tetragonal Pt4Ni3Sn [I4/mmm], (100)-oriented surface, 3.9 Å thick film / AM05 (remark: doubtful: it includes the strain energy of another functional's geometry) / surface energy 2.21 J/m²
Hf4ZrTi3O4 [Cm] / DFT-r2SCAN / density 9.863 g/cm³ / mean distance to the nearest neighbour 2.219 Å / lattice constant a 10.10 Å / lattice constant b 6.256 Å / lattice constant c 7.375 Å / β of the conventional cell 132.9 °
orthorhombic BeCd2O3 [Cmc2_1], (110)-oriented surface, 5.0 Å thick film / DFT-PBEsol / ionization energy 5.50 eV
tetragonal Ni3Au [I4/mmm], substitutional lithium impurity at the nickel site (Li_Ni) (site 1 of 2), 4.17% Li doping / DFT-r2SCAN (remark: doubtful: the k-mesh, or the interpolation on it, may be too coarse) / net spin moment of the cell 14.43 μB
Ta3NbS8 [R-3m] / rVV10 / bulk modulus 47 GPa
orthorhombic Cd4SSe2Te [Amm2] / PET-OMAD-S (machine-learned potential) / bulk modulus 49 GPa
HfZrBiSb, (11-20) film, about 10 Å thick, with Pb for the outermost Bi / HSE03 / density of states within about 0.2 eV of the Fermi level 0.555 states/eV per atom
hexagonal Ca5Ir3S6O6 [P-62m] / SevenNet-l3i5 (machine-learned potential) / shear modulus (Hill average) 18.94 GPa / Young's modulus (Hill average) 51.75 GPa / elastic constant C11 65.53 GPa / elastic constant C12 57.01 GPa / elastic constant C13 44.19 GPa / elastic constant C33 201.7 GPa
orthorhombic CsK2Br3 [Immm], (010)-oriented surface, 6.9 Å thick film / HISS / theoretical smallest direct gap 5.867 eV
monoclinic Au4Sn2Bi3 [C2/m], (010)-oriented surface, 8.4 Å thick film / HSE12s / density of states within about 0.2 eV of the Fermi level 0.389 states/eV per atom
monoclinic RbO8 [C2/m], neutral oxygen monovacancy (V_O) (3-fold site), 36-atom supercell / optB88-vdW (remark: doubtful: the average over energy may be far from the value at the Fermi level itself, and can even change the other way) / density of states within about 0.4 eV of the Fermi level 0.407 states/eV per atom
cubic CuSn2 [Fm-3m], (311)-oriented surface, 9.6 Å thick film / DFT-r2SCAN / density of states within about 0.2 eV of the Fermi level 0.418 states/eV per atom